Calculated properties

With a calculation of effective masses (r2SCAN on HSE06's structure, without spin-orbit coupling), we obtain for ZnSiN₂ (space group P3m1, no. 156) a vertical energy spacing from the valence band edge to the next band below of 0.29 eV. Calculations on delafossite NdCuO₂ with r2SCAN yield a vertical energy spacing from the valence band edge to the next band below of 0.00 eV.